First-principles data

Formula & Symmetry & Functional & Mean atomic volume [Å³/atom] \\
\hline
trigonal Ti$_4$Al$_2$CN & #164 & DFT-PBEsol & 13.3 \\